Calculated properties

We ran r2SCAN+rVV10 on the rhombohedral In3Al2BiSb4 (11-26) surface (No. 160) (remark: perhaps lowered by a distortion) and found that its surface formation energy is 0.7 J m⁻².

When the trigonal LiGaGeSi4As2 (11-20) surface (No. 156) is calculated with r2SCAN+rVV10, the surface formation energy is 1.3 J m⁻².

We ran r2SCAN on the tetragonal TiMoSb3 (1 0 2) surface (No. 116) and found that its surface formation energy is 0.9 J m⁻².

We ran r2SCAN on the (011) surface of Bi2MnFeO6 (P1) and found that its surface formation energy is 0.7 J m⁻².

When the trigonal CdTiSnS4Cl2 (0001) surface (No. 156) is calculated with r2SCAN+rVV10, the surface formation energy is 0.1 J m⁻².

When the orthorhombic BaIr2Be2 (1 0 0) surface (No. 70) is calculated with r2SCAN, the surface formation energy is 1.4 J m⁻².

We ran r2SCAN+rVV10 on the trigonal SbAsSe3 (0001) surface (No. 156) and found that its surface formation energy is 0.2 J m⁻².

We ran r2SCAN on the tetragonal Mn5Sn7 (3 0 1) surface (No. 107) and found that its surface formation energy is 0.8 J m⁻².

When the (010) surface of Ag2HgGeTe3S (Cm) is calculated with r2SCAN+rVV10, the surface formation energy is 0.4 J m⁻².

When the triclinic Li2Cd3GeTe3Se2S (0 0 1) surface (No. 1) is calculated with r2SCAN+rVV10, the surface formation energy is 0.4 J m⁻².

When the monoclinic AuSbTe (0 1 0) surface (No. 15) is calculated with r2SCAN+rVV10, the surface formation energy is 0.4 J m⁻².

We ran r2SCAN+rVV10 on the cubic Sr4Bi3Te (1 1 0) surface (No. 229) and found that its surface formation energy is 0.4 J m⁻².